First-principles data

We ran PBEsol on HSE06 geometries on a pair made of a Ca-on-Y substitution and a N-on-O substitution in cubic Y2O3 (charge +2, spin 1, on the Y site with 6 O at a mean 2.28 Å, about C1 symmetry, nucleus: Y with 5 O at 2.16 to 2.31 Å and 1 N at 2.70 Å, 2.7 Å from the atom with the most spin) (remark: the isotropic part lacks core polarization) and found that its isotropic HFCC of ⁸⁹Y is -2.91 MHz and its A_dip(⁸⁹Y) (A∥ = A_iso + 2A_dip) is -1.12 MHz.